Simulation summary

With DFT-HSE06, we obtain for ZnAlAsS [R3m] (remark: doubtful: it includes the strain energy of another functional's geometry) an E_form of -0.8 eV atom⁻¹.
With DFT-r2SCAN, we obtain for InSn2 [I4/mmm] a mean atomic volume of 27 A^3/atom.
With HSE12s+SOC, we obtain for BaPtZnIn [R3m] (-0.75% uniaxial strain along [0001]) a mean atomic volume of 27 A^3/atom.
With DFT-r2SCAN, we obtain for Mg2Cd2SeTe3 [Fmm2] an E_form of -0.9 eV atom⁻¹.
With GW (G0W0 from HSE06), we obtain for Ga2AlSb2As [Imm2] a computed smallest valence-to-conduction band gap at the same k-point of 1.770 eV.
Calculations on Al2Se3 [Cc] (+2% biaxial strain in the (001) plane, other dimensions held) with DFT-PBEsol yield a total energy per atom referenced to zero strain of 3.905 meV per atom and an avg. in-plane stress (+ = tension) of 1.173 GPa.
With mTASK, we obtain for Ag2AlInSeS3 [P1] a conduction-band effective mass of 0.26 m_e.
Calculations on AlBN2 [R3m] (+1.6% uniaxial strain along [0001], other dimensions held) with DFT-PBEsol yield a total energy per atom referenced to zero strain of 4.244 meV per atom and an axial stress under uniaxial loading (tensile positive) of 10.40 GPa.